Computed values

| compound | symmetry | system | theory | remark | result |
|---|---|---|---|---|---|
| KLi2BP2 | I4/mmm | - | PBEsol | without LO-TO splitting | highest optical phonon frequency at Γ 1132 cm-1 |
| NiRh2 | I4/mmm | - | r²SCAN | - | ΔE_f 0.06 eV/atom |
| D022 NbAl3 | I4/mmm | -0.8% biaxial strain in the (110) plane | HSE06 | - | minimum optical phonon frequency ω_min at the Γ point (imaginary modes negative) 182.2 cm-1 |
| rhombohedral Cd2Zn2S3Se | R3m, no. 160 | - | PET-OMat-S+D3(BJ) (machine-learned potential) | - | C44 17.95 GPa; Voigt-Reuss-Hill Poisson ratio ν_VRH 0.345; polycrystalline longitudinal elastic wave velocity v_l 4.368 km s⁻¹; transverse sound velocity v_t of the polycrystalline aggregate 2.126 km s⁻¹; θ_D from elastic constants 249.8 K |